Computed values

| Crystal | Space group | System | Functional | Surface energy [J/m2] |
|---|---|---|---|---|
| MoNb₇ | #139 | (100) slab, t_film = 11.5 Å | r2SCAN | 2.30 |